First-principles data

* K3O4Cl (I4/mmm): PBEsol volume 20 A^3/atom
* Hf2Rh (P-3m1): SevenNet-l3i5 (machine-learned potential) volume 19 A^3/atom
* BaCaPd4Zn4 (Cmmm): HSEsol volume 20 A^3/atom
* Na2TlTaSe4 (I-42m): r²SCAN+D3(BJ)-ATM volume 27 A^3/atom
* Ga5P4Sb (Imm2), +0.5% biaxial strain in the (100) plane: r2SCAN volume 22 A^3/atom
* Ba2SeTe (P4/mmm): PET-OMat-S (machine-learned potential) volume 41 A^3/atom
* Ca2La4CoNi3 (Cm), -2% biaxial strain in the (001) plane: r2SCAN volume 26 A^3/atom
* MgAl4As4Se (R3m): PBEsol+D3(BJ) volume 23 A^3/atom
* NaRb2TlF6 (R-3): r2SCAN volume 17 A^3/atom
* HfZrCO (P4/mmm): PBEsol volume 12 A^3/atom
* MgHgTe2 (Pmn2_1), 1 GPa: HSE06 volume 34 A^3/atom
* YPtAg (Cmcm): vdW-DF-cx volume 20 A^3/atom
* BeCd2Se3 (P3m1): PBEsol volume 24 A^3/atom
* BeHg2STe2 (P3m1): LDA volume 27 A^3/atom
* BaMgLa2O5 (Immm): PBEsol volume 15 A^3/atom
* La2RhPd (Amm2): r²SCAN+D3(BJ) volume 24 A^3/atom
* Sn5S2Te3 (Cm): r2SCAN volume 30 A^3/atom
* Rh5Zn (P4/mmm), (001) biaxial strain, ε = +2.4%: SevenNet-0 (machine-learned potential) volume 14 A^3/atom
* B3PAsSb (Cm), +1.6% uniaxial strain along [100]: r2SCAN volume 14 A^3/atom
* Nb6InSn (Pm-3), +1% strain applied along the [001] axis: PBEsol volume 18 A^3/atom
* Sr3GaO (Pm-3m): PET-OMAD-S (machine-learned potential) volume 26 A^3/atom
* In2AlGaB2N6 (P1), 1.5 GPa: PBEsol volume 11 A^3/atom
* ZrNbCGe (P-3m1): r²SCAN+D3(BJ)-ATM volume 15 A^3/atom
* PbSi2CGe2 (P3m1), (11-20) biaxial strain, ε = +3%: WC volume 22 A^3/atom